First-principles data

Formula & Case & Method & Remark & Thermochemical threshold at 0 K [eV] \\
\hline
gas-phase ion-pair formation e⁻ + SbCl3(SMe2) → SbCl2(SMe2)⁺ + Cl⁻ + e⁻ & - & ωB97M-V//ωB97X-D3(BJ) & not checked against measurements & 6.17 \\
gas-phase dissociative attachment (e + Co(CF3)(CO)3 → CF3⁻ + Co(CO)3) & - & B2GP-PLYP-D3(BJ)//ωB97X-D3(BJ) & not checked against measurements; the double hybrid and the other functionals disagree; a ground state's spin is unsure; spin-contaminated & 1.27 \\
gas-phase dissociative ionization e⁻ + Ni(OH)(dmamp) → Ni(OH) + dmamp⁺ (rearranged) + 2 e⁻ & dmamp: 1-dimethylamino-2-methyl-2-propoxo & ωB97M-V//ωB97X-D3(BJ) & not checked against measurements & 9.09 \\
gas-phase dissociative ionization e⁻ + SiCpCl3 → SiCpCl2⁺ + Cl + 2 e⁻ & - & CCSD(T)//ωB97X-D3(BJ) & not checked against measurements & 11.27 \\
[M − C3H7]⁺ formation by electron-impact dissociative ionization of gas-phase M = Sc(i-C3H7)Cl2, e⁻ + M → ScCl2⁺ + •CH(CH3)2 + 2 e⁻ & - & B2GP-PLYP-D3(BJ)//ωB97X-D3(BJ) & not checked against measurements & 9.85 \\
the gas-phase ion-pair formation e⁻ + W(CO)5(py) → W(CO)5⁻ + pyridine⁺ + e⁻ & py: pyridine & r²SCAN-D4//ωB97X-D3(BJ) & not checked against measurements & 8.13 \\
gas-phase ion-pair formation e⁻ + Nb(O)HEt2 → NbHEt2⁺ + O⁻ + e⁻ & - & ωB97M-V//ωB97X-D3(BJ) & not checked against measurements; unsure, as CCSD(T) disagrees & 12.43 \\
gas-phase dissociative ionization e⁻ + GaMePh → GaPh⁺ + CH3 + 2 e⁻ & - & CCSD(T)//ωB97X-D3(BJ) & not checked against measurements & 9.13 \\
gas-phase dissociative electron attachment e⁻ + GaCl2(iPr-amd) → GaCl2⁻ + iPr-amd & iPr-amd: N,N'-diisopropylacetamidinato & ωB97M-V//ωB97X-D3(BJ) & not checked against measurements & 1.16 \\
the gas-phase ion-pair formation e⁻ + Mn(OH)(acac) → Mn(OH)⁺ + acac⁻ + e⁻ & acac: acetylacetonato & r²SCAN-D4//ωB97X-D3(BJ) & not checked against measurements & 9.17 \\
gas-phase dissociative electron attachment e⁻ + P(NH2)(NHtBu)2 → P(NHtBu)2⁻ + NH2 & - & r²SCAN-D4//ωB97X-D3(BJ) & not checked against measurements & 2.62 \\
the gas-phase dissociative ionization e⁻ + BCl2(iPr-amd) → BCl(iPr-amd) + Cl⁺ + 2 e⁻ & iPr-amd: N,N'-diisopropylacetamidinato & PBE0-D3(BJ)//ωB97X-D3(BJ) & not checked against measurements & 17.38 \\
the gas-phase ion-pair formation e⁻ + Hf(NMe2)2(OH)2 → Hf(NMe2)(OH)2⁻ + NMe2⁺ (rearranged) + e⁻ & - & ωB97M-V//ωB97X-D3(BJ) & not checked against measurements & 9.40 \\
gas-phase dissociative ionization e⁻ + MoOCl(OiPr) → MoOCl + OiPr⁺ (rearranged) + 2 e⁻ & - & CCSD(T)//ωB97X-D3(BJ) & not checked against measurements; some of this molecule's thresholds have a large triples correction & 9.95 \\
gas-phase dissociative electron attachment e⁻ + BCl2(NEt2) → BCl2 + NEt2⁻ & - & CCSD(T)//ωB97X-D3(BJ) & not checked against measurements & 4.68 \\
MoO2Cl2⁻ + AsH3 channel of dissociative attachment to MoO2Cl2(AsH3) in the gas phase & - & CCSD(T)//ωB97X-D3(BJ) & not checked against measurements; some of this molecule's thresholds have a large triples correction & -2.49 \\
gas-phase dissociative ionization e⁻ + TiH(NHMe)3 → Ti(NHMe)3⁺ + H + 2 e⁻ & - & CCSD(T)//ωB97X-D3(BJ) & not checked against measurements & 8.66 \\
Cr(CO)5⁻ + PH3 channel of dissociative attachment to Cr(CO)5(PH3) in the gas phase & - & r²SCAN-D4//ωB97X-D3(BJ) & not checked against measurements; the double hybrid and the other functionals disagree & -0.88 \\
gas-phase dissociative ionization e⁻ + Pt(CO)2(py) → Pt(CO)(py) + CO⁺ + 2 e⁻ & py: pyridine & r²SCAN-D4//ωB97X-D3(BJ) & not checked against measurements & 14.73 \\
gas-phase EI fragmentation pathway Co(CF3)(CO)3 + e⁻ → [Co(CF3)(CO)2]⁺ + CO + 2e⁻ & - & ωB97M-V//ωB97X-D3(BJ) & not checked against measurements; far from the other functionals; a ground state's spin is unsure & 8.76 \\
gas-phase ion-pair formation e⁻ + La(NMe2)2(OH) → La(NMe2)2⁺ + OH⁻ + e⁻ & - & r²SCAN-D4//ωB97X-D3(BJ) & not checked against measurements & 8.00 \\
gas-phase dissociative ionization e⁻ + Mg(NMe2)2 → Mg(NMe2) + NMe2⁺ (rearranged) + 2 e⁻ & - & r²SCAN-D4//ωB97X-D3(BJ) & not checked against measurements & 8.54 \\
gas-phase dissociative electron attachment e⁻ + SiH3(NsBu2) → SiH2(NsBu2)⁻ + H & - & CCSD(T)//ωB97X-D3(BJ) & not checked against measurements & 2.58 \\
gas-phase dissociative electron attachment e⁻ + ScCl3(NMe3) → ScCl3⁻ + NMe3 & - & ωB97M-V//ωB97X-D3(BJ) & not checked against measurements & -0.08 \\
the gas-phase dissociative ionization e⁻ + Ni(OH)(dmap) → Ni(dmap) + OH⁺ + 2 e⁻ & dmap: 1-dimethylamino-2-propoxo & PBE0-D3(BJ)//ωB97X-D3(BJ) & not checked against measurements & 17.09 \\
gas-phase dissociative electron attachment e⁻ + Ti(NCO)(NMe2)3 → Ti(NMe2)3⁻ + NCO & - & B2GP-PLYP-D3(BJ)//ωB97X-D3(BJ) & not checked against measurements; a ground state's spin is unsure & 5.37 \\
the gas-phase dissociative electron attachment e⁻ + YCl2(OtBu) → YCl(OtBu)⁻ + Cl & - & ωB97M-V//ωB97X-D3(BJ) & not checked against measurements & 4.22 \\
gas-phase dissociative ionization e⁻ + CoCp(CO)(thf) → CoCp(CO) + THF⁺ + 2 e⁻ & thf: tetrahydrofuran & B2GP-PLYP-D3(BJ)//ωB97X-D3(BJ) & not checked against measurements; a ground state's spin is unsure; spin-contaminated & 9.14 \\
gas-phase dissociative ionization e⁻ + Si(NMe2)2(NEtMe) → Si(NMe2)(NEtMe) + NMe2⁺ (rearranged) + 2 e⁻ & - & PBE0-D3(BJ)//ωB97X-D3(BJ) & not checked against measurements & 7.91 \\
W(CO)3⁻ formation from gaseous W(CO)3(PH3) by electron-induced dipolar dissociation with loss of PH3⁺ & - & CCSD(T)//ωB97X-D3(BJ) & not checked against measurements & 9.46 \\
gas-phase dissociative ionization e⁻ + W(CO)4(py) → W(CO)3(py) + CO⁺ + 2 e⁻ & py: pyridine & ωB97M-V//ωB97X-D3(BJ) & not checked against measurements & 15.96 \\
gas-phase dissociative ionization e⁻ + GeCl3(NMe2) → GeCl3 + NMe2⁺ (rearranged) + 2 e⁻ & - & r²SCAN-D4//ωB97X-D3(BJ) & not checked against measurements & 8.74 \\